Simulation summary

a-InGaZnO4 at a low density of 4.75 g/cm³, Zn atom (bonded to 5 O at 1.88 to 2.46 Å), defect-free quenched configuration #2 / HSE06 on r²SCAN geometries (remark: such values missed their lab check; a learned potential made the glass) / QCC C_Q for Zn-67 -29.5 MHz